Simulation summary

bare TiO2-terminated tetragonal SrTiO3(001) after adsorption of 2.5 HBr per nm², 1.21 nm^2 surface supercell by r2SCAN+rVV10 (remark: a rebuilt layer, which a real surface needn't reach; from a provisional projection) -> initial mean ICOHP of intact Ti–O backbonds, surface Ti later bonded to 1 added Br -4.85 eV, bond-averaged ICOHP for intact back bonds from surface Ti with 1 added Br to neighboring O, after modification -4.76 eV